Relaxed structures from a DFT study of C on B's site in BN (P63/mmc)

They can include metastable forms and reference structures, such as a clean host or a free molecule. Learned potentials proposed many of the starting structures, and made any amorphous part.

A periodic cell (B83CN84, charge -1), relaxed in HSE06:
168
Lattice="-8.764 6.5056 -6.661 -8.764 6.5056 6.661 8.764 6.5056 -6.661" pbc="T T T"
N -0.003 11.572 -11.656
B -1.261 12.289 -11.675
N -1.255 13.741 -11.671
B -6.257 9.392 -8.296
B -1.256 9.392 -8.296
B 1.25 9.394 -8.325
B 3.755 9.394 -8.328
N -5.007 10.115 -8.278
N -2.506 10.115 -8.278
N -0.001 10.117 -8.317
N 2.504 10.117 -8.328
B -5.007 11.557 -8.314
B -2.505 11.557 -8.314
B 0 11.562 -8.325
N -6.26 12.284 -8.328
N -3.756 12.284 -8.321
N -1.253 12.284 -8.329
B -6.26 13.73 -8.333
B -3.756 13.729 -8.332
B -1.253 13.73 -8.333
N -5.008 14.454 -8.333
N -2.505 14.454 -8.333
B -5.007 15.9 -8.329
N -6.259 16.624 -8.328
B -3.756 9.383 -8.231
N -3.756 7.949 -8.086
N -6.262 5.066 -4.98
N -3.754 5.066 -4.975
N -1.247 5.066 -4.98
N 1.259 5.067 -4.995
N 3.766 5.06 -5.036
N 6.254 5.06 -5.036
B -7.518 5.789 -4.987
B -5.009 5.789 -4.971
B -2.5 5.789 -4.971
B 0.009 5.789 -4.986
B 2.517 5.783 -5.014
B 5.01 5.788 -5.031
N -7.514 7.236 -4.986
N -5.008 7.234 -4.961
N -2.501 7.234 -4.961
N 0.006 7.236 -4.986
N 2.51 7.235 -5.01
N 5.01 7.24 -5.017
B -8.768 7.961 -4.999
B -6.26 7.958 -4.975
B -3.754 7.957 -4.967
B -1.248 7.957 -4.975
B 1.26 7.961 -4.999
B 3.76 7.965 -5.012
B 6.26 7.965 -5.012
N -8.766 9.408 -5.005
N -6.259 9.404 -4.981
N -3.754 9.403 -4.962
N -1.249 9.403 -4.981
N 1.258 9.408 -5.005
N 3.758 9.411 -5.006
B -10.019 10.142 -5.016
B -7.513 10.129 -4.999
B -5.007 10.126 -4.976
B -2.502 10.126 -4.976
B 0.004 10.129 -4.999
B 2.511 10.142 -5.016
N -10.019 11.586 -5.036
N -7.511 11.573 -5.01
N -5.007 11.572 -4.987
N -2.502 11.572 -4.987
N 0.002 11.573 -5.01
B -8.768 12.3 -5.028
B -6.261 12.295 -5.001
B -3.754 12.295 -4.989
B -1.247 12.295 -5.001
N -8.775 13.74 -5.037
N -6.263 13.741 -5.006
N -3.754 13.741 -4.995
N -1.245 13.741 -5.006
B -10.05 14.458 -5.01
B -7.525 14.462 -5.014
B -5.01 14.463 -4.998
B -2.498 14.463 -4.998
N -10.018 15.91 -4.968
N -7.515 15.908 -4.997
N -5.008 15.909 -4.993
B -8.777 16.627 -4.984
B -6.265 16.63 -4.99
B -2.504 2.889 -1.667
B 0.001 2.889 -1.664
N -3.756 3.611 -1.667
N -1.252 3.611 -1.667
N 1.252 3.611 -1.656
B -6.259 5.058 -1.66
B -3.756 5.059 -1.659
B -1.254 5.058 -1.66
B 1.252 5.056 -1.664
N -7.512 5.78 -1.665
N -5.008 5.78 -1.658
N -2.505 5.78 -1.658
N 0 5.78 -1.665
B -7.511 7.226 -1.663
B -0.001 7.226 -1.663
N -8.765 7.949 -1.671
N -6.261 7.95 -1.661
N -3.756 7.949 -1.655
N -1.252 7.95 -1.66
N 1.253 7.949 -1.671
B -11.269 9.395 -1.668
B -8.766 9.395 -1.669
B -6.26 9.394 -1.66
B -1.252 9.394 -1.66
B 1.253 9.395 -1.669
N -12.52 10.117 -1.658
N -10.018 10.118 -1.667
N -7.514 10.118 -1.667
N -5.009 10.117 -1.658
N -2.503 10.117 -1.657
N 0.001 10.118 -1.667
B -15.02 11.566 -1.652
B -10.021 11.566 -1.652
B -7.515 11.563 -1.665
B -5.009 11.561 -1.662
B -2.504 11.561 -1.661
B 0.002 11.563 -1.665
N -8.766 12.286 -1.657
N -6.262 12.286 -1.668
N -3.756 12.285 -1.667
N -1.251 12.286 -1.668
B -8.77 13.733 -1.652
B -6.263 13.731 -1.67
B -3.756 13.73 -1.669
B -1.25 13.731 -1.67
N -7.514 14.454 -1.666
N -5.009 14.454 -1.672
N -2.504 14.454 -1.672
B -5.007 7.227 -1.642
B -2.506 7.227 -1.642
B -3.756 9.392 -1.64
B -12.52 11.567 -1.635
N -13.771 12.288 -1.617
N -11.27 12.288 -1.617
B -13.762 13.737 -1.571
B -11.279 13.737 -1.57
N -15.022 14.454 -1.618
N -10.019 14.454 -1.618
N -6.254 5.08 1.625
B -7.505 5.794 1.633
N -7.498 7.235 1.624
B -8.747 7.956 1.647
N -2.503 2.905 1.655
B -3.754 3.639 1.67
N -3.754 5.074 1.694
B -4.996 5.826 1.654
B -2.512 5.826 1.654
N -4.975 7.256 1.69
N -2.534 7.256 1.69
B -6.223 7.952 1.651
N -11.264 9.403 1.668
N -8.758 9.403 1.665
N -6.254 9.404 1.693
N -3.754 9.369 1.693
B -12.518 10.125 1.674
B -10.007 10.124 1.671
B -7.495 10.121 1.677
B -4.982 10.103 1.655
B -2.527 10.103 1.655
C -3.754 7.958 2.149
N -7.51 5.781 5.004
B -7.507 7.227 5.009
N -8.763 7.949 4.995

A periodic cell (B83CN84, charge +1), relaxed in HSE06:
168
Lattice="-8.764 6.5056 -6.661 -8.764 6.5056 6.661 8.764 6.5056 -6.661" pbc="T T T"
N 0.074 11.616 -11.658
B -1.24 12.321 -11.658
N -1.246 13.746 -11.658
B -6.26 9.396 -8.328
B -3.756 9.395 -8.327
B -1.253 9.394 -8.326
B 1.253 9.393 -8.324
B 3.758 9.394 -8.326
N -5.008 10.118 -8.326
N -2.504 10.118 -8.328
N 0 10.118 -8.33
N 2.505 10.118 -8.33
B -5.008 11.563 -8.327
B -2.505 11.563 -8.326
B 0 11.563 -8.321
N -6.259 12.287 -8.326
N -3.755 12.286 -8.327
N -1.251 12.286 -8.33
B -6.259 13.731 -8.328
B -3.756 13.731 -8.326
B -1.252 13.732 -8.324
N -5.007 14.455 -8.326
N -2.503 14.455 -8.327
B -5.006 15.899 -8.327
N -6.259 16.623 -8.323
N -6.324 5.11 -4.997
N -3.779 5.079 -4.996
N -1.258 5.078 -4.996
N 1.257 5.078 -4.996
N 3.772 5.078 -4.996
N 6.293 5.079 -4.997
C -7.507 5.794 -4.997
B -5.01 5.815 -4.997
B -2.508 5.801 -4.996
B 0.002 5.8 -4.996
B 2.512 5.8 -4.996
B 5.022 5.8 -4.996
N -7.507 7.16 -4.997
N -5.004 7.24 -4.996
N -2.502 7.243 -4.996
N 0.004 7.245 -4.996
N 2.51 7.245 -4.996
N 5.016 7.243 -4.996
B -8.773 7.947 -4.997
B -6.241 7.947 -4.997
B -3.74 7.971 -4.996
B -1.245 7.969 -4.996
B 1.257 7.969 -4.996
B 3.759 7.969 -4.996
B 6.254 7.971 -4.996
N -8.751 9.381 -4.996
N -6.263 9.381 -4.996
N -3.753 9.409 -4.996
N -1.249 9.414 -4.996
N 1.257 9.415 -4.996
N 3.763 9.414 -4.996
B -10.009 10.123 -4.996
B -7.507 10.12 -4.996
B -5.005 10.123 -4.996
B -2.498 10.138 -4.996
B 0.005 10.139 -4.996
B 2.509 10.139 -4.996
N -10.006 11.568 -4.996
N -7.507 11.563 -4.996
N -5.008 11.568 -4.996
N -2.503 11.583 -4.996
N 0.003 11.585 -4.996
B -8.758 12.291 -4.996
B -6.256 12.291 -4.996
B -3.757 12.301 -4.996
B -1.249 12.308 -4.996
N -8.756 13.741 -4.996
N -6.258 13.741 -4.996
N -3.762 13.752 -4.996
N -1.253 13.754 -4.996
B -10.002 14.472 -4.996
B -7.507 14.452 -4.996
B -5.012 14.472 -4.996
B -2.506 14.474 -4.996
N -9.99 15.933 -4.997
N -7.507 15.911 -4.996
N -5.024 15.933 -4.996
B -8.737 16.631 -4.997
B -6.277 16.631 -4.997
B -2.503 2.889 -1.666
B 0.001 2.89 -1.667
N -3.755 3.612 -1.667
N -1.251 3.612 -1.665
N 1.253 3.612 -1.664
B -6.259 5.057 -1.66
B -3.754 5.057 -1.665
B -1.251 5.058 -1.666
B 1.253 5.058 -1.667
N -7.511 5.781 -1.669
N -5.008 5.78 -1.669
N -2.504 5.781 -1.666
N 0.001 5.781 -1.665
B -7.511 7.227 -1.659
B -5.007 7.227 -1.663
B -2.503 7.226 -1.665
B 0 7.226 -1.667
N -8.763 7.949 -1.669
N -6.26 7.949 -1.669
N -3.756 7.949 -1.667
N -1.252 7.949 -1.665
N 1.253 7.949 -1.664
B -11.267 9.395 -1.665
B -8.763 9.396 -1.664
B -6.26 9.396 -1.664
B -3.756 9.395 -1.665
B -1.253 9.394 -1.666
B 1.253 9.393 -1.668
N -12.519 10.118 -1.664
N -10.015 10.118 -1.666
N -7.511 10.118 -1.667
N -5.008 10.118 -1.666
N -2.504 10.118 -1.664
N 0 10.118 -1.662
B -15.023 11.563 -1.671
B -12.518 11.563 -1.666
B -10.015 11.563 -1.665
B -7.511 11.564 -1.664
B -5.008 11.563 -1.665
B -2.505 11.563 -1.666
B 0 11.563 -1.672
N -13.772 12.286 -1.662
N -11.268 12.286 -1.665
N -8.763 12.287 -1.666
N -6.259 12.287 -1.666
N -3.755 12.286 -1.665
N -1.251 12.286 -1.662
B -13.771 13.732 -1.668
B -11.267 13.731 -1.666
B -8.764 13.731 -1.664
B -6.259 13.731 -1.664
B -3.755 13.731 -1.666
B -1.252 13.732 -1.668
N -15.024 14.455 -1.662
N -12.52 14.455 -1.665
N -10.016 14.455 -1.666
N -7.511 14.455 -1.667
N -5.007 14.455 -1.666
N -2.503 14.455 -1.665
N -2.497 2.903 1.665
B -3.752 3.633 1.665
N -6.253 5.079 1.665
N -3.747 5.077 1.665
B -7.507 5.803 1.665
B -5.001 5.802 1.665
B -2.493 5.796 1.665
N -7.507 7.249 1.665
N -4.997 7.249 1.665
N -2.488 7.246 1.665
B -8.761 7.971 1.665
B -6.253 7.971 1.665
B -3.744 7.969 1.665
N -11.276 9.417 1.665
N -8.763 9.417 1.665
N -6.251 9.417 1.665
N -3.738 9.417 1.665
B -12.525 10.137 1.665
B -10.017 10.138 1.665
B -7.507 10.139 1.665
B -4.997 10.138 1.665
B -2.489 10.137 1.664
N -7.511 5.781 4.999
B -7.511 7.227 4.989
N -8.763 7.949 4.999

A periodic cell (B83CN84, charge +1), relaxed in HSE06:
168
Lattice="-8.764 6.5056 -6.661 -8.764 6.5056 6.661 8.764 6.5056 -6.661" pbc="T T T"
N 0.002 11.58 -11.656
B -1.25 12.294 -11.655
N -1.253 13.739 -11.656
B -6.261 9.394 -8.324
B -3.756 9.394 -8.32
B -1.252 9.394 -8.324
B 1.252 9.393 -8.326
B 3.756 9.393 -8.326
N -5.008 10.116 -8.33
N -2.505 10.116 -8.33
N -0.001 10.116 -8.327
N 2.503 10.117 -8.325
B -5.008 11.563 -8.325
B -2.504 11.563 -8.325
B -0.001 11.562 -8.326
N -6.26 12.285 -8.327
N -3.756 12.285 -8.328
N -1.253 12.285 -8.327
B -6.26 13.731 -8.325
B -3.756 13.731 -8.325
B -1.253 13.731 -8.326
N -5.008 14.454 -8.327
N -2.504 14.454 -8.327
B -5.008 15.899 -8.325
N -6.261 16.622 -8.327
N 3.768 5.047 -4.995
N 6.255 5.047 -4.994
N -6.258 5.08 -4.995
N -3.752 5.08 -4.995
N -1.246 5.08 -4.995
N 1.258 5.074 -4.995
B -7.507 5.804 -4.995
B -5.004 5.805 -4.995
B -2.5 5.805 -4.995
B 0.003 5.804 -4.995
B 2.51 5.788 -4.995
B 5.012 5.785 -4.994
N -7.513 7.248 -4.995
N 0.008 7.248 -4.995
N 2.513 7.233 -4.995
N 5.012 7.229 -4.994
N -5.006 7.25 -4.995
N -2.499 7.25 -4.995
B -8.766 7.967 -4.995
B -6.259 7.973 -4.995
B -3.752 7.974 -4.995
B -1.246 7.973 -4.996
B 1.261 7.967 -4.995
B 3.761 7.956 -4.995
B 6.263 7.956 -4.995
N -8.771 9.417 -4.995
N -6.262 9.42 -4.995
N -3.752 9.42 -4.995
N -1.243 9.42 -4.996
N 1.266 9.417 -4.995
N 3.763 9.406 -4.995
B -10.021 10.138 -4.995
B -7.515 10.14 -4.995
B -5.007 10.142 -4.995
B -2.498 10.142 -4.996
B 0.011 10.14 -4.996
B 2.517 10.138 -4.995
N -10.033 11.598 -4.995
N -7.521 11.588 -4.995
N -5.009 11.588 -4.995
N -2.496 11.588 -4.996
N 0.017 11.588 -4.996
B -8.77 12.308 -4.995
B -6.262 12.309 -4.995
B -3.752 12.31 -4.995
B -1.242 12.309 -4.996
N -8.789 13.756 -4.995
N -6.267 13.755 -4.995
N -3.752 13.755 -4.995
N -1.237 13.755 -4.995
B -10.019 14.492 -4.995
B -7.517 14.477 -4.995
B -5.007 14.477 -4.995
B -2.497 14.477 -4.995
N -10.013 15.917 -4.994
N -7.512 15.92 -4.995
N -5.006 15.922 -4.995
B -8.75 16.648 -4.995
B -6.254 16.646 -4.995
B -2.504 2.888 -1.665
B 0 2.888 -1.664
N -3.756 3.611 -1.663
N -1.252 3.611 -1.663
N 1.252 3.611 -1.666
B -6.261 5.056 -1.666
B -3.756 5.055 -1.667
B -1.251 5.056 -1.665
B 1.252 5.057 -1.664
N -7.513 5.779 -1.664
N -5.008 5.78 -1.661
N -2.504 5.78 -1.661
N 0 5.779 -1.663
B -7.514 7.224 -1.666
B -5.009 7.224 -1.67
B -2.503 7.224 -1.67
B 0.001 7.224 -1.665
N -8.764 7.948 -1.665
N -6.26 7.948 -1.661
N -3.756 7.948 -1.661
N -1.252 7.948 -1.66
N 1.252 7.948 -1.664
B -11.268 9.393 -1.664
B -8.764 9.393 -1.666
B -6.261 9.394 -1.667
B -3.756 9.394 -1.67
B -1.252 9.394 -1.666
B 1.252 9.393 -1.665
N -12.52 10.117 -1.667
N -10.016 10.117 -1.666
N -7.512 10.116 -1.664
N -5.008 10.116 -1.661
N -2.505 10.116 -1.66
N -0.001 10.116 -1.663
B -15.025 11.561 -1.664
B -12.52 11.561 -1.663
B -10.015 11.561 -1.664
B -7.512 11.562 -1.666
B -5.008 11.563 -1.666
B -2.504 11.563 -1.665
B -0.001 11.562 -1.665
N -13.772 12.285 -1.669
N -11.268 12.285 -1.669
N -8.764 12.285 -1.667
N -6.26 12.285 -1.664
N -3.756 12.285 -1.663
N -1.253 12.285 -1.663
B -13.773 13.73 -1.659
B -11.267 13.73 -1.66
B -8.763 13.73 -1.665
B -6.26 13.731 -1.665
B -3.756 13.731 -1.665
B -1.253 13.731 -1.664
N -15.024 14.453 -1.668
N -12.52 14.453 -1.669
N -10.016 14.453 -1.669
N -7.512 14.454 -1.666
N -5.008 14.454 -1.664
N -2.504 14.454 -1.663
N -2.503 2.901 1.666
B -3.752 3.612 1.666
N -6.235 5.093 1.666
N -3.752 5.071 1.666
B -7.499 5.803 1.666
B -4.983 5.791 1.666
B -2.522 5.791 1.666
N -7.48 7.25 1.666
N -4.935 7.281 1.666
N -2.569 7.281 1.666
B -8.752 7.971 1.666
B -6.249 7.986 1.666
C -3.752 7.965 1.666
N -3.752 9.331 1.667
N -11.263 9.416 1.666
N -8.757 9.414 1.666
N -6.255 9.411 1.666
B -12.516 10.14 1.666
B -10.014 10.14 1.666
B -7.519 10.142 1.666
B -5.018 10.118 1.666
B -2.486 10.118 1.667
N -7.513 5.779 4.995
B -7.514 7.224 4.997
N -8.764 7.948 4.996

A periodic cell (B83CN84, net moment 1 μB), relaxed in HSE06:
168
Lattice="-8.764 6.5056 -6.661 -8.764 6.5056 6.661 8.764 6.5056 -6.661" pbc="T T T"
N -0.001 11.574 -11.651
B -1.255 12.291 -11.655
N -1.254 13.74 -11.655
B -6.261 9.39 -8.318
B -3.757 9.389 -8.312
B -1.253 9.39 -8.318
B 1.251 9.39 -8.32
B 3.755 9.39 -8.32
N -5.009 10.113 -8.318
N -2.505 10.113 -8.318
N -0.001 10.113 -8.32
N 2.503 10.113 -8.32
B -5.009 11.558 -8.321
B -2.505 11.558 -8.321
B -0.001 11.559 -8.32
N -6.261 12.282 -8.322
N -3.757 12.282 -8.322
N -1.253 12.282 -8.322
B -6.261 13.727 -8.322
B -3.757 13.727 -8.322
B -1.253 13.727 -8.322
N -5.009 14.45 -8.322
N -2.505 14.45 -8.322
B -5.009 15.896 -8.321
N -6.261 16.619 -8.322
N -6.26 5.07 -4.988
N -3.753 5.07 -4.987
N -1.247 5.07 -4.988
N 1.258 5.069 -4.99
N 3.766 5.057 -4.998
N 6.255 5.057 -4.998
B -7.513 5.794 -4.989
B -5.007 5.793 -4.987
B -2.5 5.793 -4.987
B 0.006 5.794 -4.989
B 2.513 5.786 -4.994
B 5.011 5.788 -4.997
N -7.513 7.24 -4.99
N -5.007 7.239 -4.986
N -2.5 7.239 -4.986
N 0.006 7.24 -4.99
N 2.511 7.234 -4.994
N 5.011 7.236 -4.995
B -8.766 7.962 -4.992
B -6.26 7.963 -4.988
B -3.753 7.962 -4.987
B -1.247 7.963 -4.988
B 1.26 7.962 -4.992
B 3.76 7.961 -4.994
B 6.261 7.961 -4.994
N -8.767 9.411 -4.993
N -6.26 9.409 -4.989
N -3.753 9.408 -4.987
N -1.247 9.409 -4.989
N 1.261 9.411 -4.993
N 3.76 9.408 -4.992
B -10.019 10.138 -4.994
B -7.513 10.132 -4.992
B -5.007 10.131 -4.988
B -2.5 10.131 -4.988
B 0.006 10.132 -4.992
B 2.512 10.138 -4.994
N -10.022 11.588 -4.998
N -7.514 11.577 -4.993
N -5.007 11.577 -4.99
N -2.5 11.577 -4.99
N 0.007 11.577 -4.993
B -8.767 12.301 -4.996
B -6.261 12.299 -4.992
B -3.753 12.3 -4.99
B -1.246 12.299 -4.992
N -8.778 13.744 -4.998
N -6.264 13.745 -4.993
N -3.753 13.745 -4.991
N -1.243 13.745 -4.993
B -10.031 14.47 -4.991
B -7.52 14.467 -4.994
B -5.008 14.467 -4.991
B -2.498 14.467 -4.991
N -10.016 15.912 -4.983
N -7.513 15.912 -4.99
N -5.007 15.913 -4.99
B -8.765 16.635 -4.988
B -6.26 16.635 -4.99
B -2.505 2.884 -1.659
B -0.001 2.885 -1.659
N -3.757 3.607 -1.658
N -1.253 3.608 -1.659
N 1.251 3.608 -1.659
B -6.261 5.053 -1.657
B -3.757 5.053 -1.656
B -1.253 5.053 -1.657
B 1.251 5.053 -1.659
N -7.513 5.776 -1.658
N -5.009 5.776 -1.654
N -2.505 5.776 -1.654
N -0.001 5.776 -1.658
B -7.513 7.222 -1.657
B -5.008 7.222 -1.65
B -2.505 7.222 -1.65
B -0.001 7.222 -1.657
N -8.765 7.945 -1.66
N -6.261 7.945 -1.654
N -1.253 7.945 -1.654
N 1.251 7.945 -1.66
B -11.269 9.39 -1.66
B -8.765 9.39 -1.66
B -6.261 9.39 -1.656
B -1.253 9.39 -1.656
B 1.251 9.39 -1.66
N -12.521 10.113 -1.66
N -10.017 10.113 -1.661
N -7.513 10.113 -1.659
N -5.009 10.113 -1.654
N -2.505 10.113 -1.654
N 0 10.113 -1.659
B -15.024 11.559 -1.659
B -12.521 11.559 -1.657
B -10.017 11.559 -1.659
B -7.513 11.559 -1.66
B -5.009 11.558 -1.657
B -2.505 11.558 -1.657
B 0 11.559 -1.66
N -13.773 12.282 -1.656
N -11.269 12.282 -1.656
N -8.765 12.282 -1.66
N -6.261 12.282 -1.659
N -3.757 12.282 -1.658
N -1.253 12.282 -1.659
B -13.772 13.728 -1.651
B -11.27 13.728 -1.651
B -8.765 13.727 -1.659
B -6.261 13.727 -1.66
B -3.757 13.727 -1.66
B -1.253 13.727 -1.66
N -15.025 14.451 -1.656
N -10.017 14.451 -1.656
N -7.513 14.45 -1.66
N -5.009 14.45 -1.66
N -2.505 14.45 -1.66
N -3.757 7.945 -1.649
B -3.757 9.39 -1.65
N -12.521 14.45 -1.639
N -2.503 2.903 1.669
B -3.753 3.626 1.672
N -6.248 5.083 1.663
N -3.753 5.072 1.679
B -7.504 5.796 1.665
B -4.994 5.806 1.671
B -2.513 5.806 1.671
N -7.493 7.239 1.664
N -4.971 7.258 1.679
N -2.536 7.259 1.679
B -8.751 7.961 1.667
B -6.24 7.964 1.67
N -11.264 9.407 1.671
N -8.757 9.406 1.671
N -6.255 9.406 1.678
N -3.753 9.367 1.679
B -12.517 10.13 1.672
B -10.011 10.13 1.671
B -7.506 10.129 1.674
B -4.999 10.114 1.67
B -2.508 10.114 1.67
C -3.753 7.961 1.785
N -7.513 5.776 5.001
B -7.512 7.222 5.002
N -8.765 7.945 5.001
